Formula	Symmetry	System	Method	Remark	Result	measured
Th3P4-type U<sub>3</sub>Sb<sub>4</sub>	-	-	r2SCAN meta-GGA	-	largest atomic spin magnetic moment 2.225 Bohr magnetons	ordered moment = 2.36 μB (Th3P4 type, for U, U5-6 sites, net moment along [001])
PbHgSe2	C2/m	-	r2SCAN meta-GGA	-	average DOS within approximately ±0.2 eV of the Fermi level 0.128 states/eV per atom	-
PbSi<sub>3</sub>C<sub>2</sub>Ge<sub>2</sub>	#8	1.5 GPa	r2SCAN meta-GGA	-	average volume per atom 18 Å3/atom	-
Na3FeO4	I4/mmm	-	DFT-LDA	not the ground state	net magnetic moment μ 0.6 Bohr magnetons per atom	-
PdAgSn<sub>6</sub>	#148	-	HSE06 hybrid DFT	-	formation energy per atom 0.0 eV per atom	-
C<sub>22</sub>H<sub>24</sub>S<sub>2</sub>	#2	1.5 GPa	GW (G0W0@r²SCAN)	-	calculated direct band gap 4.335 eV	-
cubic CsPbCl3	Pm-3m	-3% biaxial strain in the (001) plane, other dimensions held	PBEsol+D3(BJ)	-	calculated direct band gap 1.333 eV	-
Fe<sub>9</sub>Al<sub>2</sub>In	#164	-	MACE-MPA-0 (machine-learned potential)	without LO-TO splitting	highest optical phonon frequency at Γ 297 cm-1	-